DFT results

crystal	space group	case	theory	remark	result
CoFe3Si4	#144	(2-1-11) facet	r2SCAN	-	surface energy per unit area 2.27 J m⁻²
MnSiN2 (manganese silicon nitride)	#33	-	r2SCAN	without scattering by spins	phononic thermal conductivity κ_ph parallel to the crystallographic a axis at room temperature from the BTE at the r2SCAN level 43.83 W/m·K; b-axis κ_l at room temperature obtained by solving the BTE with the r²SCAN functional 41.12 W/m·K; κ_ph ∥ c (300 K, BTE, r2SCAN) 44.63 W/m·K; r2SCAN-BTE orientationally averaged lattice thermal conductivity at room temperature in the isotopically pure limit 43.27 W/m·K; lattice contribution to the thermal conductivity at room temperature, maximized over direction (Boltzmann equation, r2SCAN functional) 44.63 W/m·K
CsGaHf2O6	Immm	-	r²SCANh, of the electrons alone, at long wavelengths	-	optical anisotropy Δn 0.161; refr. index 1.800
Sc3BeB5	R32	-	r²SCAN+rVV10	-	mass density 3.46 g/cm3; energy above the convex hull of competing phases 66 meV atom⁻¹; crystal binding energy relative to isolated atoms 6.05 eV per atom; total DOS at the Fermi energy 0.31 per eV per atom
ScTh2H6	#71	-	r2SCAN	-	magnetization M 0.00 Bohr magnetons per atom
chalcopyrite copper aluminum disulfide	-	wavelength: 355, thickness: 2000, diameter: 80, bias: 5, gap: HSE06, bands: semilocal	HSE06, without spin-orbit coupling	-	calculated photodiode E_g 3.16 eV
Sn3GeO8	#71	-	r²SCAN, at 300 K with vibrations	-	vibrationally corrected r²SCAN volume at room temperature 11.48 A^3/atom
Ba3MgTe2S3	P21	-	HSE06	-	calculated minimum vertical gap between the valence and conduction bands 1.69 eV
Zn3Pt3TiHf2	#63	(0 2 3) facet	PBEsol	-	surface energy per unit area 1.93 J m⁻²
Ti2MgO4	#160	wavelength: 633, thickness: 10	r2SCAN	-	smallest eigenvalue of the plasma frequency tensor 0.19 eV; ratio of the second-largest to the largest principal plasma energy 1; transparency bandwidth above the lowest plasmon energy 2.99 eV; R at 633 nm 25 %; quasi-static Q_LSPR (−ε_1/ε_2) at 633 nm 0.83; lightness in CIE L*a*b* colour space 46
RhCuSe2S2	#14	-	r2SCAN	-	G-modulus 45 GPa; Young's modulus 118 GPa
Hg3MgAs16	#1	temperature: 600, bands: hse06, carriers: holes, doping: 19	AMSET without the carriers' screening of phonons (r²SCAN's bands fitted to HSE06's, with spin-orbit coupling)	-	hole mobility at 600 K (AMSET) 7 cm²/(V s); second-best-axis μ_p at 600 K computed with AMSET 5 cm²/(V s); Fröhlich scattering fraction for holes in the impurity-free crystal at 600 K 73 %; 1/τ_POP (holes, pure crystal, 600 K) 134.4 per ps; hole mobility at p = 10¹⁹ cm⁻³ and 600 K (AMSET) 6 cm²/(V s); AMSET electrical conductivity at 600 K for a hole concentration of 10¹⁹ cm⁻³ 10 S/cm
Tl6ZnCs6Ge6	#148	-	PBEsol	-	G-modulus 4 GPa; Young's modulus 10 GPa
Nb5Ta2BaO9	#123	gap: HSE06, wavelength: 248, period: 100, width: 30, height: 150	PBEsol, with independent particles	-	refractive index n of the film at 248 nm 2.30; extinction coefficient κ of the film at a wavelength of 248 nm 1.43
Lu2TiS5	C2/m	-	rev-vdW-DF2	-	volume 22.8 A^3/atom
Ta4SrLi3O12	#204	-	r²SCAN+rVV10	-	G-modulus 116 GPa; Young's modulus 277 GPa